{"compound": "PtBi2Se", "space_group": "R-3m", "system": "(11-20) surface, 5.9 Å film", "method": "DFT (PBEsol)", "surface energy [J/m²]": 0.65}
{"compound": "Fe4RuCo4Ni", "space_group": "Pm", "method": "DFT (PBEsol)", "remark": "doubtful", "net magnetic moment [μB per atom]": 1.84}
{"compound": "V2SrO5", "space_group": "P21/m, #11", "system": "neutral missing vanadium atom, 32 atoms/cell", "method": "r²SCAN+D3(BJ)-ATM", "remark": "doubtful: the run may have ended in a false, metastable or unconverged electronic or spin state", "calculated gap between filled and empty levels [eV]": 0.480}
{"compound": "TiZrHfTe3Se3", "space_group": "Cm, #8", "method": "r²SCAN+rVV10", "remark": "doubtful: it includes the strain energy of another functional's geometry", "formation energy [eV per atom]": -1.20}
{"compound": "ZrVS4", "space_group": "Pc", "method": "r2SCAN meta-GGA", "volume [Å³ per atom]": 19.1}
{"compound": "Ag2BaGeSe3S", "space_group": "Cm, #8", "method": "r2SCAN meta-GGA", "formation energy [eV per atom]": -0.87}
{"compound": "Ni2PtCo2", "system": "film, in (001) orientation,, ~8 Å thick ({110} of the parent tetragonal lattice), outermost Co replaced by Pd", "method": "OFR2", "net magnetic moment [μB per atom]": 0.78}
{"compound": "ordered LiBa0.5Ca0.5P", "space_group": "P-3m1, #164", "system": "(11-20) facet, 4.4 Å thick film", "method": "DFT (PBEsol)", "calculated smallest direct gap [eV]": 0.704}
{"compound": "Sc4MgC2S", "space_group": "P-6m2, #187", "system": "(11-20) facet, 8.4 Å thick film", "method": "r2SCAN meta-GGA", "density of states within about 0.2 eV of the Fermi level [states/eV per atom]": 0.472}
{"compound": "Ni14PdCo", "space_group": "Amm2, #38", "system": "neutral missing nickel atom (site 4 of 7), 48 atoms/cell", "method": "DFT (PBEsol)", "density of states within about 0.4 eV of the Fermi level [states/eV per atom]": 1.486, "spin polarisation near the Fermi level [%]": -67.24, "largest spin moment on one atom [μB]": 1.775}
{"compound": "Sc4SbAs3O12", "space_group": "R3m, #160", "method": "HSE06 hybrid DFT", "volume [Å³ per atom]": 14.6}
{"compound": "NbCoP", "space_group": "Pnma", "system": "(010) surface, 5.4 Å film", "method": "HSE06 hybrid DFT", "calculated band gap [eV]": 0.00}
{"compound": "Cs2Te3", "space_group": "Immm, #71", "system": "(100) facet, 4.4 Å thick film", "method": "HSE06 hybrid DFT", "electron affinity [eV]": 2.14}
{"compound": "Sc4GeO8", "space_group": "C2/m", "system": "(100) surface, 15.1 Å film", "method": "DFT-LDA", "remark": "doubtful: it includes the strain energy of another functional's geometry", "surface energy [J/m²]": 1.19}
{"compound": "YLu3Sc4In4O2", "space_group": "Amm2", "method": "r2SCAN meta-GGA", "volume [Å³ per atom]": 21.8}
{"compound": "SrO2", "space_group": "Immm, #71", "system": "(100) facet, 14.7 Å thick film", "method": "HLE17", "electron affinity [eV]": 1.90}
{"compound": "WCo2Al", "space_group": "P4/mmm", "system": "(110) surface, 3.8 Å film", "method": "HSE06 hybrid DFT", "density of states within about 0.2 eV of the Fermi level [states/eV per atom]": 0.624}
{"compound": "Ga4ZnGeN6", "space_group": "Cm, #8", "system": "neutral germanium-on-nitrogen antisite defect (site 3 of 4), 36 atoms/cell", "method": "r2SCAN meta-GGA", "net spin moment of the cell [μB]": 1, "largest spin moment on one atom [μB]": 0.224}
{"compound": "Ni2CaO5", "space_group": "Pmmn, #59", "system": "(100) facet, 7.2 Å thick film", "method": "r2SCAN meta-GGA", "net magnetic moment [μB per atom]": 0.25}
{"compound": "C15 Co2Ta", "system": "platinum substitutional on tantalum, substituted fraction x = 1/8", "method": "r2SCAN meta-GGA", "lattice constant a [Å]": 6.739, "mean distance from the doped site to its 16 nearest neighbours [Å]": 2.792, "change in volume per atom [%]": -0.717}
{"compound": "K2CdGeSe4", "space_group": "I-42m", "system": "(001) surface, 13.6 Å film", "method": "r2SCAN meta-GGA", "calculated band gap [eV]": 0.22}
{"compound": "BaYNO", "space_group": "Pca21", "system": "(100) surface, 7.1 Å film", "method": "r2SCAN meta-GGA", "calculated band gap [eV]": 1.36}
{"compound": "Zn2IrSr", "space_group": "P63/mmc, #194", "method": "r2SCAN meta-GGA", "lattice constant a [Å]": 4.311, "lattice constant c [Å]": 10.69}
{"compound": "Al2OsB2", "space_group": "P4/mbm, #127", "method": "DFT (PBEsol)", "volume [Å³ per atom]": 10.4}